Calculated properties

gaseous Rh(NH2)(chd)⁻, doublet, anion of: amido(1,3-cyclohexadiene)rhodium by ωB97X-D3(BJ) -> zero-point vibrational energy (ZPVE) 4.005 eV
amorphous InGaZnO4 (cooled at 270 K/ps), Zn atom (bonded to 4 O at 1.87 to 2.01 Å), defect-free, quenched sample 3 by r²SCAN with semicore states (remark: such values missed their lab check; a learned potential made the glass) -> QCC C_Q for Zn-67 -22.3 MHz
asymmetric 48.2° grain boundary (5 -7 1)/(-1 -1 1) (Σ15) in fluorite CoSi2 by LAK + Landauer transport (remark: the same calculation in r2SCAN missed its lab check on pure metals' clean boundaries) -> AR 2.13 fΩ m², mean electron reflectance with the (5 -7 1) grain as the incident side 62.7 %, mean electron reflectance with the (-1 -1 1) grain as the incident side 63.8 %, conductance per area from the Landauer formula 0.2968 ×10¹⁵ S/m²
amorphous In-Ga-Zn oxide (In:Ga:Zn = 1:1:2), O atom (bonded to 1 In, 1 Ga and 1 Zn; to 1 In, 1 Ga and 2 Zn without the defect; 3.62 Å from the defect) at interstitial H (charge -1; as a hydroxyl; nearest metals Ga at 2.3 Å, Zn at 2.4 Å, Zn at 2.5 Å, Zn at 2.5 Å and In at 3.1 Å) by DFT (r2SCAN) (remark: not checked against measurements; a learned potential made the glass; it may ionize in a larger cell; metals trap two of the electrons, and in HSE06 such forms are almost never as stable as charge +1; without the cell's charged background, about 0.2 eV higher per unit of positive charge; with the core hole its sign may differ) -> initial-state O 1s binding energy relative to the average for oxygen in the defect-free film -0.61 eV, change in the atom's initial-state O 1s binding energy on introducing the defect -0.04 eV
an O vacancy in amorphous In-Ga oxide (In:Ga = 1:1), mean over 10 sites with 1 In + 2 Ga around the O site by hybrid DFT (HSE06) (remark: a learned potential made the glass; not checked against measurements; the RPA puts such levels lower in energy; some of its traps are shallow in r2SCAN, and may ionise in a larger cell) -> (2+/0) thermodynamic transition level below the conduction band edge -0.31 eV, E_CBM − ε(+2/0), with any energy-lowering hop made in each charge state -0.22 eV
zinc-blende InP, P monovacancy, charge +2, spin 1/2, about C3v symmetry, nucleus: P with 4 In at 2.51 to 2.59 Å, 2.51 Å from the atom with the most spin, mean of 3 alike by hybrid DFT (HSE06) (remark: this charge is never the stable one; the isotropic part lacks core polarization) -> ³¹P HFC A_xx (principal value of smallest magnitude) -0.50 MHz, ³¹P A-tensor principal component of second-largest magnitude 0.60 MHz, largest-magnitude principal value of the ³¹P hyperfine tensor 19.1 MHz
gaseous GaMe3(C2H4), name: (ethylene)trimethylgallium by ωB97M-V//ωB97X-D3(BJ) -> cation relaxation energy (E_relaxed − E_neutral geometry) -1.03 eV
rhombohedral GeTe, N-for-Te substitution, with the pure elements as reservoirs by rev-vdW-DF2 with HSE06 band edges (remark: not checked against measurements) -> defect formation energy E^f for a mid-gap Fermi level 1.28 eV, q minimizing the formation energy E_f(q) at E_F = E_g/2 above the VBM -1 e
m-HfO2, P-for-Hf substitution, charge 0, spin 1/2, about C1 symmetry, nucleus: O with 1 P at 1.59 Å and 2 Hf at 2.19 to 2.22 Å, 1.59 Å from the atom with the most spin by hybrid DFT (HSE06) (remark: this charge is never the stable one) -> ¹⁷O isotropic hyperfine coupling constant -22.6 MHz, ¹⁷O anisotropic HFCC A_aniso (A∥ = A_iso + 2A_aniso) -14.1 MHz, oxygen-17 quadrupole coupling constant (QCC) -5.30 MHz, η_Q 0.57, net spin within the atom's Voronoi cell 0.075 electrons, s-projected spin magnetization within the atom's PAW sphere 0.003 electrons
protolytic cleavage of a ligand from TiI4 by HN(CH3)2 yielding Ti(N(CH3)2)I3 and HI in the gas phase by transition-state theory with Eckart tunneling on ωB97M-V//ωB97X-D3(BJ) (remark: this method missed its lab check on rates) -> log10 of the high-pressure-limit rate constant (cm³ molecule⁻¹ s⁻¹) at 100 °C -17.4, log10 of the high-pressure-limit rate constant (cm³ molecule⁻¹ s⁻¹) at 200 °C -16.6, log10 of the high-pressure-limit rate constant (cm³ molecule⁻¹ s⁻¹) at 300 °C -16.0, log10 of the high-pressure-limit rate constant (cm³ molecule⁻¹ s⁻¹) at 400 °C -15.6
a-TiO2 with an OH site density of 4.1 sites/nm², reaction Hf(NO3)4 → Hf(NO3)3* + NO3*, 1.46 nm² cell, gas at 10 Pa by transition-state theory on optB88-vdW//r²SCAN+rVV10 (remark: r2SCAN+rVV10 missed its lab check on sticking probabilities; a lower path may exist; one patch of a glass that a learned potential made) -> log10 of the first-order rate constant for reaction of the adsorbed species, in s⁻¹, at 250 °C 6.3
tetragonal ZrO2, Gd-for-Zr substitution, with the pure elements as reservoirs by hybrid DFT (HSE06) (remark: a hybrid suits this metal reservoir poorly; the guest's 4f shell is frozen; not checked against measurements) -> defect formation energy E^f for a mid-gap Fermi level 1.00 eV, q minimizing the formation energy E_f(q) at E_F = E_g/2 above the VBM -1 e, formation energy at the VBM for charge state -1 3.87 eV